Crystal	Space group	Theory	Average volume per atom [A^3/atom]
BSeBr	P2_1	r2SCAN+D4	26.2